First-principles data

We ran PBEsol on Zn_Al (next to 8 Al and 4 W) in tetragonal NbWAl6 (space group P4/mmm, No. 123) (2.08% Zn doping) and found that its D(E) averaged from about 0.4 eV below to about 0.4 eV above E_F is 0.399 states/eV per atom.

We ran r²SCAN on Sc4IrCuZn2 (space group R-3m) (remark: doubtful: the average over energy may be far from the value at the Fermi level itself, and can even change the other way) and found that its D(E) averaged from about 0.4 eV below to about 0.4 eV above E_F is 0.570 states/eV per atom.